Calculated properties

compound	case	theory	remark	gallium-71 quadrupolar coupling C_Q [MHz]	asymmetry parameter of the nuclear quadrupole interaction
non-crystalline InGaZnO4 formed by cooling at 270 kelvin per picosecond	Ga atom (bonded to 4 O; 3.16 Å from the defect) at an O vacancy holding one H (charge -1; as H on metal; the missing O was bonded to 2 In and 1 Zn; nearest metals In at 1.9 Å, In at 2.0 Å, In at 2.6 Å, Ga at 3.2 Å and Ga at 3.3 Å)	r2SCAN meta-GGA	such values missed their lab check; a learned potential made the glass; metals trap two of the electrons, and in HSE06 such forms are almost never as stable as charge +1; includes a lasting rearrangement of the glass	-7.4	0.53